DFT results

[OFR2] ordered Zn0.5Cd0.5Se in Pmc21: cell volume per atom = 25.2 Å^3/atom
[PBEsol] CsAgHgSe2 in I-4m2: cell volume per atom = 27.7 Å^3/atom
[optB88-vdW] Ba4SbSe2Br in I4/mmm: cell volume per atom = 39.9 Å^3/atom
[HSE06] Sn3PbSe2Te2 in Fmm2: cell volume per atom = 31.2 Å^3/atom